{"formula": "TlPbIBr2", "sg": "Cmc21", "xc": "revTPSS", "remark": "doubtful", "hole mass (harmonic mean over directions) [m_e]": 0.807}
{"formula": "W2Mo2SeTe7", "sg": "P3m1, trigonal", "case": "ε = +2% along [1-100], all other strain components zero", "xc": "TASK", "hole mass (harmonic mean over directions) [m_e]": 1.245}
{"formula": "CaHgPH", "sg": "P63mc, hexagonal", "xc": "PBEsol", "hole mass (harmonic mean over directions) [m_e]": 0.388}
{"formula": "As4Se2S3", "sg": "C2/c", "case": "-1.2% uniaxial strain along [100]", "xc": "r²SCAN+D3(BJ)", "remark": "doubtful", "hole mass (harmonic mean over directions) [m_e]": 0.462}
{"formula": "brookite TiO2", "sg": "Pbca, orthorhombic", "case": "strained +3.6% in shear between [001] and [100]", "xc": "r²SCAN", "hole mass (harmonic mean over directions) [m_e]": 1.523, "energy relative to the unstrained cell [meV/atom]": 4.799, "shear stress [GPa]": 3.959, "lab value": "unstrained TiO2 (anatase, I41/amd): hole mass = 0.8 m_e (298 K)"}
{"formula": "MgCdSn2O4", "sg": "Pmm2, orthorhombic", "xc": "r²SCAN+rVV10", "hole mass (harmonic mean over directions) [m_e]": 0.752, "median energy of the optical transitions [eV]": 2.969}
{"formula": "C6H4F8N2O6", "sg": "P-1", "case": "+1.6% biaxial strain in the (100) plane", "xc": "r²SCAN+D3(BJ)", "remark": "doubtful", "hole mass (harmonic mean over directions) [m_e]": 7.257}
{"formula": "Li2HgSiSe4", "sg": "I-42m, tetragonal", "xc": "PBEsol", "hole mass (harmonic mean over directions) [m_e]": 1.270, "shear modulus (Hill average) [GPa]": 14.11, "Young's modulus (Hill average) [GPa]": 37.61, "elastic constant C11 [GPa]": 55.45, "elastic constant C12 [GPa]": 37.59}
{"formula": "CdMgS2", "sg": "I-42d, tetragonal", "xc": "SCAN+rVV10", "hole mass (harmonic mean over directions) [m_e]": 0.561}
{"formula": "KNiSbBr2Cl4", "sg": "C2, monoclinic", "xc": "PBEsol", "hole mass (harmonic mean over directions) [m_e]": 3.049, "shear modulus (Hill average) [GPa]": 3.38, "Young's modulus (Hill average) [GPa]": 9.49, "largest spin moment on one atom [μB]": 1.437, "Poisson's ratio (Hill average)": 0.403, "longitudinal speed of sound in a polycrystal [km/s]": 2.527}
{"formula": "fergusonite YNbO4", "xc": "PBEsol", "hole mass (harmonic mean over directions) [m_e]": 1.792, "shear modulus (Hill average) [GPa]": 67.55, "Young's modulus (Hill average) [GPa]": 176.8, "Poisson's ratio (Hill average)": 0.309, "longitudinal speed of sound in a polycrystal [km/s]": 6.586}
{"formula": "trirutile Li2TiF6", "xc": "PBEsol", "hole mass (harmonic mean over directions) [m_e]": 3.585}
{"formula": "Ba3SrGe2O8", "sg": "Amm2, orthorhombic", "case": "strained +3% in shear between [100] and [010]", "xc": "BEEF-vdW", "remark": "doubtful", "hole mass (harmonic mean over directions) [m_e]": 2.324}
{"formula": "InSbSe3", "sg": "P3m1", "xc": "LDA", "remark": "doubtful: the gap is so narrow that the bands may be inverted", "hole mass (harmonic mean over directions) [m_e]": 0.337}
{"formula": "Sr3WO6", "sg": "Fm-3m", "xc": "r²SCAN", "remark": "doubtful", "hole mass (harmonic mean over directions) [m_e]": 1.775}
{"formula": "ZnB2O4", "sg": "I4/m, tetragonal", "xc": "PBEsol", "hole mass (harmonic mean over directions) [m_e]": 2.152, "shear modulus (Hill average) [GPa]": 49.26, "Young's modulus (Hill average) [GPa]": 115.8, "elastic constant C11 [GPa]": 100.1, "elastic constant C12 [GPa]": 8.03}